First-principles data

CoRhTi4 (P4/mmm), (110) surface plane, 8.5 Å film by r²SCAN -> mean NN distance 2.523 Å, slab thickness d between the centres of the outermost atoms 6.399 Å, shortest interatomic distance d_min 2.455 Å
GaIn4Te3Se2 (R-3m), (11-20) surface plane, 6.3 Å film by WC -> work function φ 4.51 eV
Ta2VO6 (P42/mnm), Al substituting for V, 1 in 4 by HSE (remark: not the ground state) -> calculated maximum bandgap in the neighbourhood of the Fermi energy 0.905 eV, calculated energy of the lowest unoccupied state relative to the highest occupied state 0.000 eV, cell spin magnetic moment 10 μ_B, highest spin moment of any atom 2.551 μ_B
Cu2Pt3Mo (P4/mmm), (101) surface plane, 10.7 Å film by r²SCAN-L (remark: doubtful: it includes the strain energy of another functional's geometry) -> surface energy per unit area 1.90 J/m2
Sn2TiZrS8 (P2/m), arsenic at the sulfur position (As_S) (next to 2 Sn and 1 Zr), 1 in 16 by r²SCAN+D3(BJ) -> DOS within ~0.4 eV of EF 0.243 states/eV per atom
InCuHf2 (I4/mmm) by GGA-PBEsol -> elastic modulus C33 171.4 GPa, elastic modulus C44 87.99 GPa, isotropic Poisson ratio (VRH) 0.292, aggregate compressional wave velocity VP 4.094 km/s, transverse acoustic velocity vT in polycrystalline form 2.217 km/s, Debye temperature from elastic wave velocities 278.8 K
Ta3TeS (Cmcm) by SevenNet-0 (machine-learned potential) (remark: doubtful: it includes the strain energy of another functional's geometry) -> formation energy per atom -0.55 eV/atom
SnGeBi4Te8, Sb substituting for Bi (site 1 of 2) in a sheet, 25% Sb by r²SCAN -> conduction band minimum below the vacuum level 4.20 eV
PtNb2 (I4/mcm), (101) surface plane, 8.0 Å film by HISS (remark: doubtful: it includes the strain energy of another functional's geometry) -> surface energy per unit area 2.72 J/m2
In2Rh, (10-10)-cut slab, about 13 Å thick by r²SCAN -> DOS within ~0.2 eV of EF 0.450 states/eV per atom
BaCu2O2 (I41/amd), Au substituting for Cu, 1 in 12 by AM05 (remark: doubtful: it includes the strain energy of another functional's geometry) -> substitution energy E_sub 0.43 eV
ScPd4Au5 (P-1), (001) surface, 18.2 Å film by HSE -> calculated VBM–CBM gap 0.00 eV
Ge5Si (P21) by GGA-PBEsol -> aggregate compressional wave velocity VP 4.875 km/s, transverse acoustic velocity vT in polycrystalline form 3.024 km/s, Debye temperature from elastic wave velocities 366.4 K
PtZrSi (P63mc), (10-10) surface plane, 10.9 Å film by HSE12s (remark: doubtful: the cells may differ in a second way, such as a distortion that only some of them made, so their differences needn't come from the stated change) -> DOS within ~0.2 eV of EF 0.569 states/eV per atom
MnRaSbF (P4/nmm), (100) surface plane, 6.7 Å film by HSE (remark: not the ground state) -> net magnetic moment μ 1.08 μB/atom
Hf2SnS4Se2 (Cm), sheet, 1 layer by DFT-LDA (remark: doubtful) -> ionization potential 6.23 eV
MnPbNa2Br6 (R3), neutral sodium vacancy (V_Na) (site 2 of 2), 30-atom cell by r²SCAN+rVV10 -> cell spin magnetic moment 14 μ_B, highest spin moment of any atom 4.593 μ_B
ZnZrHfMg (P4mm) by r²SCAN+SOC -> DOS within ~0.2 eV of EF 0.752 states/eV per atom, average Fermi velocity 3.395 10⁵ m/s
Zr5Te6 (P-3m1), Mg substituting for Zr (site 1 of 4), 1 in 15 by MACE-MPA-0 (machine-learned potential) -> substitution energy E_sub 1.16 eV
Ti3Zr2HfN6 (P2/m), neutral titanium vacancy (V_Ti) (site 2 of 2), 24-atom cell, from the pure elements by SevenNet-0 (machine-learned potential) -> formation energy E_f 2.97 eV
Ga2ZnAu2 (P-3m1), (0001) surface plane, 15.8 Å film by DFT-LDA -> DOS within ~0.2 eV of EF 0.323 states/eV per atom
MgBa, (101)-cut slab, about 12 Å thick, with Sr for the outermost Ba by GGA-PBEsol -> mean NN distance 3.498 Å, out-of-plane distance between the outermost atoms 8.973 Å, distance from a substituent to the closest unsubstituted atom of the slab 3.476 Å
Sc2SbSe (Pnma), (001) surface plane, 13.4 Å film by GGA-PBEsol -> surface energy per unit area 1.39 J/m2
GaIn2Sr4 (R-3m) by PET-MAD-S 1.6 (machine-learned potential) -> B0 25 GPa